{"compound": "triclinic Ba1 O6 Sr1 W1 Y1", "space_group": "P1̄", "method": "r2SCAN+U", "elastic constant (C44) [GPa]": 58.5, "elastic constant (C55) [GPa]": 57.8, "elastic constant (C66) [GPa]": 87.4, "elastic constant (C14) [GPa]": 3.0, "elastic constant (C15) [GPa]": 3.7, "elastic constant (C16) [GPa]": -8.2}
{"compound": "rhombohedral Au1 Bi4 Pd2", "space_group": "R3̄m", "method": "r2SCAN+rVV10", "elastic constant (C11) [GPa]": 113, "elastic constant (C12) [GPa]": 86.5, "elastic constant (C13) [GPa]": 74.5, "elastic constant (C33) [GPa]": 113, "elastic constant (C44) [GPa]": 27.5, "elastic constant (C14) [GPa]": -7.8}